DFT results

[DFT-r2SCAN] InNZr2 MAX phase: one-dimensional rms displacement of Zr atoms at 298 K = 0.058 Å, one-dimensional rms displacement of In atoms at 298 K = 0.087 Å, one-dimensional rms displacement of N atoms at 298 K = 0.067 Å